Calculated properties

With r²SCAN+D3(BJ), we obtain for SbAsS3 (Pmn21) a volume per atom of 23.4 Å³/atom.